Compound & System & Method & Remark & O 1s BE shift (initial state only) vs. mean O BE of the defect-free film [eV] & Initial-state contribution to the O 1s binding energy shift, referenced to the same atom with no defect present [eV] \\
\hline
amorphous In-Ga oxide (In:Ga = 1:2) & O atom (bonded to 1 In and 2 Ga; 2.67 Å from the defect) at an O vacancy with one H 2.3 Å away (charge -1; as H on metal; the missing O was bonded to 1 In and 3 Ga; the metals nearest to the vacant site are Ga at 1.6 Å, Ga at 1.7 Å, Ga at 2.3 Å, In at 2.7 Å and Ga at 3.3 Å) & r2SCAN & not checked against measurements; a learned potential made the glass; metals trap two of the electrons, and in HSE06 such forms are almost never as stable as charge +1; without the cell's charged background, about 0.2 eV higher per unit of positive charge; with the core hole its sign may differ & -0.27 & -0.49 \\